First-principles data

Within r²SCAN, the As_Si-B_C complex in 4H-SiC in P63mc, No. 186 (4H phase, charge state 0, on the C site coordinated by 4 Si at 1.89 Å and the Si site coordinated by 4 C at 1.89 to 1.90 Å) is found to have a Q_Si (Bader, single atom at r = 3.9 Å from the defect centre) of 2.74 e.

Within r²SCAN on r²SCAN+rVV10 geometries, a surface Si atom (bonded to 3 O and C; 1.7 Å below the surface's top heavy atom; one of 4 alike) of (101) surface of α-cristobalite SiO2 with Si-CH3 groups at a coverage of 4.9 nm⁻² is found to have an initial-state Bader charge of Si (no core hole) of 3.13 e and a QTAIM charge of Si in the presence of the core hole, including the hole's charge of 3.03 e.

A surface Si atom (bonded to 3 Si, and to Cl of the adsorbate; 1.5 Å below the adsorbate-free surface's top heavy atom) beside reacted AlCl3 (split into AlCl2F (with F from the slab, on F) and Cl (on Si)) on Si(100)-(2×1), with one F on each dimer atom (coverage 0.85 per nm²) was studied in r²SCAN on r²SCAN+rVV10 geometries (remark: other products may be lower), where its initial-state Bader charge of Si (no core hole) equals 0.64 e and its QTAIM charge of Si in the presence of the core hole, including the hole's charge equals -0.56 e.

Within r²SCAN on r²SCAN+rVV10 geometries, a Si atom (bonded to N and 3 C; one of 2 alike) of intact adsorbed SiMe3(NHSiMe3) on RuAl(110) (clean surface) (surface concentration Γ = 1.00 nm⁻²) (remark: at best metastable, as a reacted form is lower; the hole is probably overscreened in this small cell) is found to have a QTAIM charge of Si in the presence of the core hole, including the hole's charge of 2.16 e and an adsorbate Bader electron gain in the core-hole state (overstates charge transfer) of 0.38.

Within r²SCAN on r²SCAN+rVV10 geometries, a surface Si atom (bonded to 4 Ni and Si, and to Cl of the adsorbate; 0.1 Å below the adsorbate-free surface's top heavy atom) beside intact adsorbed SiMeCl3 on clean NiSi(010) surface (indexed in Pnma with b as the shortest axis) (surface concentration Γ = 0.89 nm⁻²) (remark: the thin slab distorts; the surface is metastable, as it has a lower form; at best metastable, as a reacted form is lower) is found to have an initial-state Bader charge of Si (no core hole) of 0.59 e and a QTAIM charge of Si in the presence of the core hole, including the hole's charge of -0.17 e.

C_Si in β-Si3N4 in P63/m, No. 176 (charge -2, atom: Si with 4 N at 1.72 to 1.90 Å and 1 C at 1.94 Å, 1.9 Å from the defect) was studied in r²SCAN, where its ground-state partial charge on silicon from Bader analysis equals 3.06 e and its Δq_Bader(Si) relative to the pristine bulk equals -0.02 e.

A surface Si atom (bonded to 3 Co and 2 Si, and to N of the adsorbate; level with the adsorbate-free surface's top heavy atom; one of 2 alike) beside intact adsorbed SiH(NMe2)3 on adsorbate-free CoSi2(111) cut to expose an intact Si-Co-Si sandwich layer (surface concentration Γ = 0.91 nm⁻²) was studied in r²SCAN on r²SCAN+rVV10 geometries (remark: at best metastable, as a reacted form is lower), where its initial-state Bader charge of Si (no core hole) equals 0.76 e and its QTAIM charge of Si in the presence of the core hole, including the hole's charge equals -0.10 e.

A surface Si atom (bonded to 2 Si and 3 Ti, and to 2 C of the adsorbate; 0.1 Å below the adsorbate-free surface's top heavy atom) beside intact adsorbed CoCp(CO)2 on bare C54-TiSi2(001) (coverage 0.64 per nm²) was studied in r²SCAN on r²SCAN+rVV10 geometries (remark: the thin slab distorts; the surface is metastable, as it has a lower form; at best metastable, as a reacted form is lower; a bond of the surface opens), where its initial-state Bader charge of Si (no core hole) equals 0.61 e and its QTAIM charge of Si in the presence of the core hole, including the hole's charge equals -0.25 e.